DFT results

[HISS] Zr6PdTe2 in P-62m: calculated energy gap = 0.0 eV
[DFT (PBEsol)] Co2Si3V in R3m, (11-20) face, 7.5 Å thick: calculated energy gap = 0.0 eV